* low-density amorphous InGaZnO4 (4.75 g/cm³), Zn atom (bonded to 3 O at 1.86 to 1.87 Å), defect-free, melt-quenched sample 1: LAK on r2SCAN geometries (remark: such values missed their lab check; a learned potential made the glass) quadrupole coupling C_Q of ⁶⁷Zn 58.2 MHz